1. AgMg2InSe4 (I-42m), (101) surface, outermost layer a half-occupied layer of Ag, subsurface Se: r2SCAN+rVV10 computed surface gap 1.36 eV
2. BaC2O4 (P-1), (100) surface, outermost layer Ba, subsurface 2 O: DFT (r2SCAN) computed surface gap 3.57 eV
3. TaBO4 (I41/amd), (101) surface, ending in BO over O: DFT (r2SCAN) computed surface gap 3.72 eV
4. rock-salt AlN, (100) surface, outermost layer AlN, subsurface AlN: DFT (r2SCAN) computed surface gap 3.81 eV
5. Ca2ZrTiGe2O10 (P-1), (110) surface, outermost layer O, subsurface O, O, O and Ca2ZrTiGe2O2: DFT (r2SCAN) computed surface gap 3.09 eV
6. Mg2Ga2Se3S2 (P-3m1), (0001) surface, ending in Se over Ga: r2SCAN+rVV10 computed surface gap 1.17 eV
7. MgGa2S4 (C2/c), (010) surface, ending in MgGa2S4 over 2 S: DFT (r2SCAN) computed surface gap 2.65 eV
8. Sn5Se4 (P21/c), (001) surface, outermost layer Sn, subsurface Se: r2SCAN+rVV10 computed surface gap 0.07 eV
9. BaZnMo2O8 (P-3m1), (10-10) surface, outermost layer O (out of MoO2), subsurface MoO (out of MoO2) and 2 O: DFT (r2SCAN) computed surface gap 3.84 eV
10. SrMg2Sb2 (P-3m1), (0001) surface, outermost layer Mg, subsurface Sb: r2SCAN+rVV10 computed surface gap 1.31 eV
11. C14H13AgBF4N5 (P-1), (001) surface, outermost layer H (out of CH), subsurface H (out of AgH), Ag (out of AgH), C (out of CH) and C: r2SCAN+rVV10 computed surface gap 2.14 eV
12. BaAuSeF (Cmme), (111) surface, outermost layer a half-occupied layer of Au, subsurface Se: DFT (r2SCAN) computed surface gap 1.99 eV
13. Sr2SiTe2S2 (P21/m), (10-1) surface, outermost layer Sr, subsurface Te: r2SCAN+rVV10 computed surface gap 1.32 eV
14. Rb2WO4 (C2/m), (001) surface, outermost layer 2 O, subsurface W: DFT (r2SCAN) computed surface gap 5.10 eV
15. K2HgO2 (I4/mmm), (101) surface, outermost layer K, subsurface O: DFT (r2SCAN) computed surface gap 2.30 eV
16. SrMnAsF (P4/nmm), (101) surface, outermost layer Sr, subsurface MnF: DFT (r2SCAN) computed surface gap 1.09 eV
17. GaAlN2 (Pmc21), (110) surface, outermost layer GaAlN2, subsurface GaAlN2: DFT (r2SCAN) computed surface gap 2.67 eV
18. beta-Sn2P2O7 (P-1), (010) surface, outermost layer Sn, subsurface O: DFT (r2SCAN) computed surface gap 3.06 eV
19. AlGeTe3 (P-31m), (0001) surface, outermost layer 3 Te, subsurface Ge: r2SCAN+rVV10 computed surface gap 1.36 eV
20. Ba2NH (R-3m), (0001) surface, outermost layer a half-occupied layer of H, subsurface Ba: DFT (r2SCAN) computed surface gap 1.22 eV
21. TiP2O6F2 (P-3m1), (0001) surface, outermost layer F, subsurface P: r2SCAN+rVV10 computed surface gap 2.80 eV
22. B2 BaSe, (211) surface, outermost layer a half-occupied layer of BaSe, subsurface BaSe: r2SCAN+rVV10 computed surface gap 1.60 eV
23. Bi2OS2 (P4/nmm), (100) surface, outermost layer Bi2OS2, subsurface Bi2OS2: r2SCAN+rVV10 computed surface gap 0.75 eV
24. MnRh2O4 (Fd-3m), (100) surface, outermost layer a half-occupied layer of Mn, subsurface 2 O: r2SCAN+U computed surface gap 0.66 eV